Calculated properties

A neutral yttrium antisite on the aluminum site in monoclinic Al2Y3Zn9 (C2/m, No. 12) (28-atom cell) was studied in HSE06, where its density of states within about 0.4 eV of the Fermi energy equals 0.368 states/eV per atom.